DFT results

BiCoSe [P2_13, #198] was studied in r2SCAN, where its C11 equals 214 GPa, its C12 equals 44.2 GPa and its C44 equals 62.5 GPa. Within r2SCAN, BaCu3 [Pmmn, #59] is found to have an Im ε_inter at ħω = 3 eV of 7.6 and an Im ε_inter at ħω = 5 eV of 4.0. Y3Ir2PtSn3 [P-62m] was studied in r2SCAN, where its C11 equals 196 GPa, its C12 equals 67.5 GPa, its C13 equals 118 GPa, its C33 equals 126 GPa and its C44 equals 64.0 GPa. Within r2SCAN, CaMnOSe [Pca21] is found to have an average Bader volume of Ca of 13.4 Å^3, an average Bader volume of Mn of 13.1 Å^3, an average Bader volume of O of 15.4 Å^3 and an average Bader volume of Se of 36.8 Å^3. Within r2SCAN, LaNi5Sn [P63/mmc] is found to have a C11 of 196 GPa, a C12 of 130 GPa, a C13 of 85.1 GPa, a C33 of 263 GPa and a C44 of 48.5 GPa. Within r2SCAN, Sr2Pb3 [P4/mbm, #127] is found to have a volume-normalised absorption cross-section of a small spherical particle in water over 400–700 nm of 17 μm²/μm³ and a volume-normalised absorption cross-section of a small spherical particle in water over 700–1350 nm of 6.6 μm²/μm³. C14H14CoN8O2 [P2_1/c, #14] was studied in r²SCAN+rVV10, where its net magnetic moment μ equals 0.00 Bohr magnetons per atom. Within r2SCAN, LaAl6 [P4/nbm, #125] is found to have a product of resistivity and electron mean free path along the least favourable axis of 63.2 ×10⁻¹⁶ Ω m². Within r²SCAN+rVV10, Mg2SeBr2 [R-3m, #166] is found to have a valence-band hole effective mass within the ab plane of 0.83 m₀. Within r²SCAN+rVV10, Pb2AcUS6 [R3, #146] is found to have an E above hull of 95 meV atom⁻¹, a crystal binding energy relative to isolated atoms of 4.84 eV per atom, a calculated density of 6.20 g/cm3 and a formation energy E_f calculated with spin–orbit coupling (SOC) of -1.348 eV per atom. Sm3NiAlS7 [P6_3, #173] was studied in r2SCAN, where its C11 equals 112 GPa, its C12 equals 34.9 GPa, its C13 equals 50.8 GPa, its C33 equals 101 GPa and its C44 equals 39.1 GPa. Within r2SCAN, Ca2Pd3O8 [C2/m] is found to have a bulk modulus K of 129 GPa. Within r2SCAN, FeNiRhIr [Pmm2] is found to have an atomic volume of 12.8 Å³/atom. Within r2SCAN, La2Pd6B [P-3m1, #164] is found to have a L* value of 76, a CIE 1976 a* coordinate of -4, a CIELAB b* of 4 and a C* (CIELAB color) of 5. La3CuAl3Sn2 [P-62m, #189] was studied in r2SCAN, where its abs(CQ) for Cu equals 5.38 MHz, its highest pure quadrupole resonance frequency of copper equals 2.69 MHz, its principal EFG component Vzz at the Al site equals 1.35 ×10²¹ V/m², its ηQ(Al) equals 0.22, its abs(CQ) for Al equals 4.78 MHz and its highest pure quadrupole resonance frequency of aluminum equals 1.42 MHz. Within r2SCAN, SrCaZnGa [Amm2, #38] is found to have a C44 of 15.2 GPa, a C55 of 25.2 GPa and a C66 of 28.0 GPa. Mn2Al3 [P4_132, #213] was studied in r2SCAN, where its C11 equals 151 GPa, its C12 equals 50.6 GPa and its C44 equals 70.4 GPa. Within r²SCAN+rVV10, C26H28O2S4 [P-1, #2] is found to have a calculated band-gap energy of 0.56 eV. Within r2SCAN, Ba3Pt8Sn [R3m, #160] is found to have an Im ε_inter at ħω = 0.5 eV of 51, an Im ε_inter at ħω = 0.75 eV of 33, an Im ε_inter at ħω = 1 eV of 22, an Im ε_inter at ħω = 1.25 eV of 22, an Im ε_inter at ħω = 1.5 eV of 21 and an Im ε_inter at ħω = 2 eV of 21. Within r2SCAN, La6Mg4Pd13 [Im-3m, #229] is found to have a La 5d PDOS per atom integrated over occupied states of 2.2, an EF-referenced center of mass of the occupied La 5d partial DOS of -2.55 eV, a La 4f PDOS per atom integrated over occupied states of 0.2, an EF-referenced center of mass of the occupied La 4f partial DOS of -2.62 eV, a Pd 4d PDOS per atom integrated over occupied states of 9.3 and an EF-referenced center of mass of the occupied Pd 4d partial DOS of -3.20 eV. C28H34CoN4O12 [P-1] was studied in r²SCAN+rVV10, where its atomic volume equals 9.0 Å³/atom. Within r2SCAN, Fe7InN2 [Fm-3m] is found to have an atomic volume of 11.4 Å³/atom. Within r2SCAN, PdGaSn [F-43m] is found to have a Pd 4d PDOS per atom integrated over occupied states of 9.3, an EF-referenced center of mass of the occupied Pd 4d partial DOS of -3.91 eV, a Ga 4s PDOS per atom integrated over occupied states of 1.2, an EF-referenced center of mass of the occupied Ga 4s partial DOS of -6.29 eV, a Ga 4p PDOS per atom integrated over occupied states of 2.0 and an EF-referenced center of mass of the occupied Ga 4p partial DOS of -3.68 eV. Within r2SCAN, Sc5Rh2 [C2/c, #15] is found to have an Im ε_inter at ħω = 0.5 eV of 82, an Im ε_inter at ħω = 0.75 eV of 41, an Im ε_inter at ħω = 1 eV of 24, an Im ε_inter at ħω = 1.25 eV of 24, an Im ε_inter at ħω = 1.5 eV of 23 and an Im ε_inter at ħω = 2 eV of 17.